Crystal	Space group	Functional	Formation energy [eV/atom]
orthorhombic Au2NaRbSe2	Amm2, #38	r2SCAN+rVV10	-0.71
monoclinic Al5Ga12Zn2	C2/m, #12	DFT-r2SCAN	0.13
Hf2Fe9Al8	R-3m	DFT-r2SCAN	-0.33
orthorhombic AuPd3La4	Pmm2, #25	DFT-r2SCAN	-0.85
ScZrRu	Cmcm	DFT-r2SCAN	-0.46
Ba8ZnGa2	C2/m	DFT-r2SCAN	-0.20
orthorhombic Al2Pt5La	Immm, #71	DFT-r2SCAN	-1.02
monoclinic N2H10P2O8	P2_1/c, #14	r2SCAN+rVV10	-1.28